DFT results

- BaSb2F12 (P-1): diffusion Monte Carlo on cohesion (with LDA's fixed nodes, against r2SCAN+rVV10) cohesive energy correction ΔE_coh from diffusion quantum Monte Carlo -0.11 eV atom⁻¹
- Sr2TeO5 (#140): r²SCAN E_f -2.22 eV atom⁻¹
- Sc6Ni8Ru8Si7 (#225), (331)-oriented surface, without spin polarization: r²SCAN specific surface energy 2.22 J/m2
- ordered PtIn1.5Al0.5 (#72), (011)-oriented surface: r²SCAN work function Φ 4.42 eV
- In2NbO5 (Cmm2): r²SCAN calculated density 5.20 g/cm^3, energy above the lowest-energy combination of other phases 119 meV per atom, energy of cohesion 5.33 eV atom⁻¹
- Cs3(AsF6)F (#127): r2SCAN+rVV10 bulk modulus B0 29 GPa
- Mo5Si2 (#6): r²SCAN cell volume per atom 14.6 Å3/atom
- Cd3Cr9TeS15 (Pm): HSE06 calculated minimum direct band gap 1.33 eV, calculated density 4.27 g/cm^3, energy above the lowest-energy combination of other phases 26 meV per atom
- Ti4Fe3RuRh3Sn4 (P-43m): r²SCAN net magnetic moment μ 0.09 Bohr magnetons per atom
- Si2O3NH (P21): r2SCAN+rVV10 E_f -2.25 eV atom⁻¹
- copper sesquioxide (#167): r2SCAN+U+rVV10 bulk modulus B0 211 GPa
- CoFe3Te4 (#10): r²SCAN maximum local magnetic moment 3.17 Bohr magnetons, magnetization 0.00 T, magnitude of the spin polarisation P at the Fermi energy 0.00 %, E(lowest non-FM order) − E(FM) -52 meV per magnetic atom